Simulation summary

With r2SCAN+rVV10, we obtain for YScSbSe (space group R3m) a μ_0M_s of 0.074 T and a DOS spin polarization at E_F of 18 %. With r2SCAN+rVV10, we obtain for 1T-VSeS (space group P3m1, no. 156) a μ_0M_s of 0.21 T and a DOS spin polarization at E_F of 79 %. Calculations on Tl2Mn3Te6 (space group C2/m) with r2SCAN+rVV10 yield a μ_0M_s of 0.40 T and a DOS spin polarization at E_F of 83 %. With DFT-r2SCAN, we obtain for Y5Ga2Te (space group I4/mcm, no. 140) a μ_0M_s of 0.17 T and a DOS spin polarization at E_F of 76 %. With r2SCAN+U, we obtain for K2PbPuCl8 (space group P2/m) a μ_0M_s of 0.11 T. Calculations on C14H26CoO20S2 (space group P-1) with r2SCAN+U+rVV10 yield a μ_0M_s of 0.061 T. Calculations on SrAg2VS4 (space group I222, no. 23) with DFT-r2SCAN yield a μ_0M_s of 0.069 T and a DOS spin polarization at E_F of 89 %. Calculations on MnRhAs2 (space group Pmn21, no. 31) with DFT-r2SCAN yield a μ_0M_s of 0.62 T and a DOS spin polarization at E_F of 11 %.